Simulation summary

* NbWGeSi3 (P4mm), neutral Si-on-Nb antisite, 24-atom cell: r2SCAN mean outward relaxation of the nearest neighbours around the defect 0.036 Å, largest displacement of a host atom 0.115 Å
* GeAs2Te4 (R-3m): LDA calculated largest gap near E<sub>F</sub> 0.278 eV, calculated ε(lowest unoccupied) − ε(highest occupied) 0.278 eV
* BaAu<sub>2</sub>O<sub>2</sub> (No. 141), neutral V<sub>Ba</sub>, 30-atom supercell, elemental reference states: r²SCAN+D3(BJ)-ATM defect formation enthalpy ΔH<sub>f</sub> 6.7 eV
* Au<sub>2</sub>Ag<sub>7</sub>Ga<sub>2</sub> (110) surface (No. 12), d<sub>slab</sub> = 9.3 Å: PBEsol D(E) averaged from about 0.2 eV below to about 0.2 eV above E<sub>F</sub> 0.364 states/eV per atom
* Ca<sub>2</sub>Pd<sub>2</sub>Cu (No. 43): r2SCAN E<sub>f</sub> -0.6 eV per atom
* SrCa2Ir (Cmcm), neutral Ir vacancy, 24-atom cell, from the pure elements: SOGGA11 (remark: doubtful: it includes the strain energy of another functional's geometry) defect formation enthalpy ΔH<sub>f</sub> 1.1 eV
* TaWN (No. 157), neutral V<sub>N</sub> (site 1 of 2), 27-atom supercell, elemental reference states: r2SCAN defect formation enthalpy ΔH<sub>f</sub> 1.6 eV
* Sr<sub>6</sub>N<sub>2</sub>OF<sub>3</sub> (No. 12), neutral Cu<sub>i</sub>, 36-atom supercell, elemental reference states: SCAN+rVV10 (remark: doubtful: it includes the strain energy of another functional's geometry) defect formation enthalpy ΔH<sub>f</sub> 2.4 eV
* Ba2TiMnSe6 (P-3m1), (10-10) surface, 18.0 Å film: LDA (remark: not the ground state; doubtful: it includes the strain energy of another functional's geometry) surface energy per unit area 0.4 J/m2
* PtCu (001) surface (No. 141), d<sub>slab</sub> = 3.8 Å: MEAM (force field) surface energy per unit area 2.0 J/m2
* barium titanate (No. 20), Co<sub>Ti</sub> (site 1 of 2), 1 in every 6 substituted: r2SCAN total spin magnetic moment of the cell 5 μ_B, maximum site-projected spin moment 3.246 μ_B
* CdZn5S2Se4 (P1), N substituting for Se (site 2 of 4), 1 in 8: HSE06 (remark: doubtful: it includes the strain energy of another functional's geometry) substitutional energy 4.1 eV
* Na<sub>2</sub>TiO<sub>3</sub>, (001) slab, ca. 8 Å thick: r2SCAN electron affinity χ 1.4 eV
* delafossite copper gallium oxide (No. 166), Mn<sub>Cu</sub>, with 25% manganese: M08-HX total spin magnetic moment of the cell 4 μ_B, maximum site-projected spin moment 3.889 μ_B
* La<sub>3</sub>CuO<sub>6</sub> (110) surface (No. 10), d<sub>slab</sub> = 6.3 Å: PBEsol surface energy per unit area 0.7 J/m2
* BaAu<sub>3</sub>Si (No. 12): HSE06 D(E) averaged from about 0.4 eV below to about 0.4 eV above E<sub>F</sub> 0.382 states/eV per atom
* RhTeBr (No. 12), nanosheet, number of layers: 3: rVV10 energy of cleavage 0.4 J/m2
* NaScS<sub>2</sub> (11-20) surface (No. 166), d<sub>slab</sub> = 7.4 Å: r²SCAN+rVV10 surface energy per unit area 0.9 J/m2
* NbAu<sub>4</sub>Ag (110) surface (No. 123), d<sub>slab</sub> = 6.1 Å: LDA (remark: doubtful: it includes the strain energy of another functional's geometry) surface energy per unit area 1.8 J/m2
* CsTcCl<sub>6</sub> (No. 166): HSE06 (remark: doubtful: the run may have ended in a false, metastable or unconverged electronic or spin state) D(E) averaged from about 0.4 eV below to about 0.4 eV above E<sub>F</sub> 0.655 states/eV per atom
* Pd<sub>5</sub>Ni<sub>4</sub> (No. 71): PET-OMat-S (machine-learned potential) average volume per atom 13 Å³/atom
* Hf<sub>2</sub>CSe (11-20) surface (No. 160), d<sub>slab</sub> = 10.1 Å: r²SCAN+SOC calculated band-gap energy 0.0 eV
* CaBiO<sub>3</sub> (No. 148): PBEsol crystal density 6.570 g cm⁻³, average nearest-neighbor distance 2.187 Å, lattice parameter a 5.931 Å, cell parameter along the c axis 14.79 Å, mean bond length at the Ca site for 6-fold coordination 2.414 Å
* Pd<sub>3</sub>Se<sub>2</sub> (0001) surface (No. 155), d<sub>slab</sub> = 10.4 Å: PBEsol surface energy per unit area 1.2 J/m2